Calculated properties

rev-vdW-DF2 gives Al(CH₃)I adsorbed on Al/Cu-terminated η2-CuAl(001) (axes b < c < a) a shortest Al–Cu bond length between adsorbate and surface of 2.48 Å, a shortest adsorbate-surface Al-Al bond length of 2.76 Å, a shortest I–Al bond length between adsorbate and surface of 2.74 Å, an Al-C bond length of the adsorbed species of 1.97 Å, a C-H bond length of the adsorbed species of 1.10 Å and an Al-I bond length of the adsorbed species of 2.71 Å.
rev-vdW-DF2 predicts that adsorbed AlH(CH₃)₂Cl on θ-CuAl₂(101) with mixed Al/Cu termination (remark: a bond is so stretched that an adsorbate may be little more than its pieces) has a shortest Al–Cu bond length between adsorbate and surface of 2.56 Å, a shortest adsorbate-surface Al-Al bond length of 2.99 Å, a shortest Cl–Al bond length between adsorbate and surface of 2.29 Å, a shortest H–Cu bond length between adsorbate and surface of 1.67 Å, a shortest H–Al bond length between adsorbate and surface of 1.79 Å and an Al-C bond length of the adsorbed species of 1.96 Å.